We ran HSE06-D3(BJ)//r²SCAN+rVV10 on the reaction O-H* + PH2(tBu) → O-PH(tBu)* + H2 (PH2(tBu) = (tert-butyl)phosphine) on OH-terminated amorphous HfO2 (6.7 OH nm⁻²) (1.19 nm² supercell) (remark: not checked against measurements; one patch of a glass that a learned potential made; other bonds change too) and found that its overall energy change of reaction from isolated reactants to isolated products is 0.24 eV.
We ran DFT-PBEsol on the Ir (FCC) Sigma 13 (431) STGB with tilt axis [-111] (remark: not checked against measurements) and found that its work of separation of the interface is 4.68 J m⁻².
We ran harmonic transition-state theory on rev-vdW-DF2 on the dissociation step *Si(CH3)3 → *Si(CH3)2 + *CH3 on the (111) facet of Cu (remark: this method missed its lab check on barriers; only an estimate, as no saddle converged) and found that its base-10 logarithm of the forward reaction rate constant in s⁻¹ at 200 °C is 1.5, its base-10 logarithm of the forward reaction rate constant in s⁻¹ at 300 °C is 3.5, its base-10 logarithm of the forward reaction rate constant in s⁻¹ at 400 °C is 4.9 and its log10 of the reverse rate coefficient in s⁻¹ per surface site at 300 °C, for unit coverages of the reacting species is 9.6.
When Hf substituting for Al at the (111) superlattice intrinsic stacking fault (SISF) in scandium trialuminide (#221) (fault vector 1/3[-1-12]) is calculated with DFT (r2SCAN), the net atomic charge of Hf from Bader analysis, site nearest the fault plane is 0.37 e, the nearest-neighbour distance of Hf at the site closest to the fault plane is 2.842 Å, the Q_Bader(Hf), far from the fault is 0.38 e, the dNN(Hf) far from the fault is 2.88 Å and the ΔV_rel at a site remote from the fault plane is 11.6 Å³.
When a suspended (111)-oriented film, 0.46 nm in thickness, of Mo3Al (#223) (7 atomic layers, Al-terminated on both sides, T = 300 K, transport along [1-21]) is calculated with DFT (r2SCAN) (remark: not checked against measurements), the G_ball/W (ΔEF = -0.2 eV) is 1.01 G₀/nm, the G_ball/W (ΔEF = -0.1 eV) is 2.17 G₀/nm, the G_ball/W (ΔEF = +0.1 eV) is 2.35 G₀/nm and the G_ball/W (ΔEF = +0.2 eV) is 2.15 G₀/nm.
When atomic F on the bare rutile SnO2(110) surface (surface coverage 0.78 /nm²) is calculated with RPBE-D3//r²SCAN+rVV10 (remark: not checked against measurements; the gap nearly closes, so it's sensitive to the cell and method; depends on the slab's thickness), the E_ads (negative for stable adsorption) is -2.46 eV and the E_ads (vs. ½ F2) is -1.48 eV.
We ran r²SCAN ΔSCF on r²SCAN+rVV10 geometries on a surface Ni atom (bonded to 5 Si, and to Hf of the adsorbate; 0.2 Å below the adsorbate-free surface's top heavy atom) beside intact adsorbed HfCl4 on clean (010) face of orthorhombic NiSi (Pnma, shortest axis b) (at a coverage of 0.89/nm²) (remark: its lab check passed, but had no case like this; the thin slab distorts; the surface is metastable, as it has a lower form) and found that its Ni 2p3/2 relative binding energy (substrate line set to zero) is 0.13 eV, its initial-state contribution to the Ni 2p3/2 core-level shift relative to the substrate peak is 0.11 eV and its final-state relaxation term in BE(Ni 2p3/2) − BE(substrate Ni 2p3/2) is 0.02 eV.
When [SnF2(H2O)4]²⁺(aq) (octahedrally coordinated, singlet spin state) is calculated with B3LYP-D4/C-PCM with no outer waters, the O-H bond distance (most positive H) is 0.978 Å, the ZPVE is 277.0 kJ mol⁻¹ and the coordination number of tin is 6.
When Mn-substituted m-phase Hf0.5Zr0.5O2 (P21/c) with a Mn cation fraction of 6.25% and a compensating O-vacancy fraction of 3.12% (fully relaxed Hf15Zr15Mn2O62 supercell, one special quasi-random structure) is calculated with DFT-PBEsol, the direction-averaged clamped-strain static permittivity is 19.1, the smallest principal component of the clamped static dielectric tensor is 16.3, the middle eigenvalue of the static dielectric tensor at fixed strain is 19.9 and the largest eigenvalue of the static dielectric tensor at fixed strain is 21.1.
When the product adduct in the gas-phase ligand-exchange reaction of WOF4 with AlH3 to give WH(O)F3 and AlH2F (S = 0) is calculated with ωB97X-V, the W–F distance (bond broken in the reaction) is 2.23 Å, the Mayer bond index of the W-F bond that the reaction cleaves is 0.27, the Al–H distance (bond broken in the reaction) is 4.19 Å, the Mayer bond index of the Al-H bond that the reaction cleaves is 0.00, the distance between the W and H atoms that become bonded in the reaction is 1.70 Å and the MBO(W–H) for the bond formed during the reaction is 0.97.
We ran RPBE//rev-vdW-DF2 on loss of one H atom from adsorbed SiHCl2 to the surface, forming SiCl2* and H*, on Si-terminated MoSi2(112) in the tetragonal phase (remark: not checked against measurements) and found that its reaction energy with each species adsorbed separately is -0.06 eV.
When an O atom (bonded to 3 Al at 1.81 to 1.98 Å; 4.8 Å from the defect's centre; 1.0 Å into the amorphous Al2O3 from the interface) at an O vacancy (charge 0; 2.0 Å into the amorphous Al2O3 from the interface) in a stack of non-crystalline Al2O3 layer over a non-crystalline InGaZnO4 underlayer is calculated with r²SCAN ΔSCF on HSE06 geometries (remark: atoms' shifts narrowly missed their lab check; one small model of the interface; includes a wider rearrangement of the stack; the band offset between the layers probably has the wrong sign), the O 1s core-electron binding energy shift (ΔCEBE), zeroed at the interior average of the amorphous InGaZnO4 film without the defect is 1.12 eV.
When a Ga atom (neighbours O at 1.79, 1.86, 1.91 and 1.92 Å; nearest metal Zn at 2.84 Å) in InGaZnO4 (amorphous, low density, 5.53 g/cm³) (defect-free quenched configuration #6) is calculated with HSE06 ΔSCF on r²SCAN geometries (remark: not checked against measurements; a learned potential made the glass), the Ga 2p core-level binding energy shift relative to the Ga average in the defect-free film is 0.27 eV.
When a Zn atom (bonded to 4 O; 3.85 Å from the defect) at an O vacancy (charge +2; the missing O was bonded to 1 In, 1 Ga and 2 Zn; nearest metals In at 2.4 Å, Zn at 2.5 Å, Zn at 2.8 Å, Ga at 3.0 Å and Ga at 3.3 Å) in amorphous In-Ga-Zn oxide (In:Ga:Zn = 1:3:2) is calculated with DFT (r2SCAN) (remark: such values missed their lab check; a learned potential made the glass), the nuclear quadrupole coupling constant C_Q of ⁶⁷Zn is 25.9 MHz and the quadrupolar asymmetry is 0.34.
We ran r²SCAN ΔSCF on antisite silicon on the nitrogen sublattice complexed with the oxygen interstitial (Si_N–O_i) in beta-silicon nitride (charge -3, on the N site with 3 Si at 1.73 to 1.74 Å, atom: O with 3 Si at 1.77 to 1.85 Å and 1 N at 2.23 Å, part of the defect) (remark: such values missed their lab check) and found that its ΔEB(O 1s) relative to O_N (q = +1) is -5.28 eV, its initial-state O 1s binding-energy shift with respect to the O_N defect with charge +1 is -4.89 eV and its final-state contribution to the O 1s core-level shift relative to O on the N site in charge state +1 is -0.39 eV.
When a missing oxygen atom complexed with a missing silicon atom (v_O–v_Si) in alpha-quartz silica (charge -1, spin 1/2, about C1 symmetry, nucleus: Si with 4 O at 1.59 to 1.65 Å, 1.59 Å from the atom with the most spin) is calculated with PBEsol on HSE06 geometries, the site spin magnetisation (Voronoi-cell integration) is 0.011 electrons.